crystal & case & theory & remark & result \\
\hline
amorphous Ru36Al54O10 & melt-quenched & r²SCAN on PBEsol geometries & its elements have begun to separate, so it may depend on the cell's size; a learned potential made the glass & N(E$_{F}$) 0.41 states/(eV atom) \\
SnO$_{2}$ (tetragonal, P42/mnm) with 4.17% Se occupancy of the Sn site (1.1×10²¹ cm⁻³) & regularly spaced neutral dopants, constrained to the pristine r2SCAN cell, no SO coupling & LAK on r²SCAN geometries & not checked against measurements & doping-induced valence band edge shift (aligned at the host cores) 0.007 eV; retained spectral weight at the valence band maximum (VBM) 100 %; atom-projected weight of Se at the valence band edge E$_{V}$ 0.0 % \\